Computed values

When BiMoO$_6$Tl in No. 8 is calculated with r²SCAN+U, the mean atomic volume is 15.0 Å³/atom.